Simulation summary

Formula, Symmetry, System, Method, Remark, Result
rhombohedral MgAl2S4 (magnesium thioaluminate), R-3m, Al vacancy, r²SCAN+rVV10 with HSE06 band edges, further charges may be stable, transition level above valence band (+1/0) 0.85 eV; transition level below conduction band (+1/0) 2.13 eV; transition level above valence band (0/-1) 0.97 eV; transition level below conduction band (0/-1) 2.01 eV; transition level above valence band (-1/-3) 1.60 eV; transition level below conduction band (-1/-3) 1.38 eV
rutile zinc fluoride, P42/mnm, O incorporated on the F sublattice, r²SCAN with HSE06 band edges, further charges may be stable, transition level above valence band (0/-1) 3.26 eV; transition level below conduction band (0/-1) 2.90 eV
MgSi2B12, Pnma, "Si vacancy, site 4c at 0.08 0.25 0.87", HSE06, -, transition level above valence band (+2/0) 0.55 eV; transition level below conduction band (+2/0) 2.09 eV; transition level above valence band (0/-1) 1.17 eV; transition level below conduction band (0/-1) 1.47 eV; transition level above valence band (-1/-2) 1.79 eV; transition level below conduction band (-1/-2) 0.84 eV
PtAs2, Pa-3, interstitial H, r²SCAN with HSE06 band edges, -, transition level above valence band (+1/0) 0.61 eV; transition level below conduction band (+1/0) 0.00 eV
orthorhombic Hg1 Se4 Zn3, Pmn21, Se on the Hg site, r²SCAN+rVV10 with HSE06 band edges, further charges may be stable, transition level above valence band (+1/0) 0.29 eV; transition level below conduction band (+1/0) 1.40 eV; transition level above valence band (0/-2) 1.44 eV; transition level below conduction band (0/-2) 0.25 eV
bixbyite In2O3, Ia-3, Sn on In's site next to a vacancy of O, HSE06, -, transition level above valence band (+3/+1) 2.12 eV; transition level below conduction band (+3/+1) 0.48 eV
orthorhombic yttrium cobaltite, -, vanadium incorporated on the Co sublattice, HSE06, further charges may be stable, transition level above valence band (+2/0) 1.48 eV; transition level below conduction band (+2/0) 1.69 eV; transition level above valence band (0/-1) 2.56 eV; transition level below conduction band (0/-1) 0.61 eV
orthorhombic Ba2 Sn1, Pnma, Sb incorporated on the Sn sublattice, r²SCAN with HSE06 band edges, further charges may be stable, transition level above valence band (+1/0) 0.36 eV; transition level below conduction band (+1/0) 0.01 eV
monoclinic ZrO2, P21/c, C on O's site next to Ca on Zr's site, PBE0, the host may rearrange around C_O–Ca_Zr(+1), transition level above valence band (+1/-1) 3.83 eV
InGeTe3, R-3, As on Te's site, HSE06, -, transition level above valence band (+1/-1) 0.53 eV; transition level below conduction band (+1/-1) 0.61 eV
chalcopyrite CuBSe2, I-42d, F on Se's site, r²SCAN with HSE06 band edges, -, transition level above valence band (+1/-1) 1.03 eV; transition level below conduction band (+1/-1) 1.36 eV; transition level above valence band (-1/-2) 2.12 eV; transition level below conduction band (-1/-2) 0.28 eV
monoclinic S2 Sb1, C2/m, "Sb vacancy, Wyckoff site 4i, x = 0.12, y = 0, z = 0.41", r²SCAN+rVV10 with HSE06 band edges, -, transition level above valence band (+1/-1) 0.61 eV; transition level below conduction band (+1/-1) 1.11 eV
Ga8As7P, F-43m, "Mg on Ga's site, site 16e at 0.62 0.62 0.62", DD-RSH-CAM, -, transition level above valence band (0/-1) 0.03 eV; transition level below conduction band (0/-1) 1.60 eV
Hf2TiS6, C2/m, Hf vacancy, HSE06, -, transition level above valence band (0/-2) 0.96 eV; transition level below conduction band (0/-2) 0.35 eV; transition level above valence band (-2/-4) 1.31 eV; transition level below conduction band (-2/-4) 0.00 eV
monoclinic C1 Ho2 N6 Si4, P21/c, interstitial H, HSE06, 4f levels left out, transition level above valence band (+1/-1) 2.74 eV; transition level below conduction band (+1/-1) 1.68 eV
tetragonal Ga2 P1 Sb1, I-42d, P on the Ga site, r²SCAN with HSE06 band edges, -, transition level above valence band (+2/+1) 0.41 eV; transition level below conduction band (+2/+1) 1.19 eV; transition level above valence band (+1/0) 0.76 eV; transition level below conduction band (+1/0) 0.84 eV; transition level above valence band (0/-1) 1.25 eV; transition level below conduction band (0/-1) 0.34 eV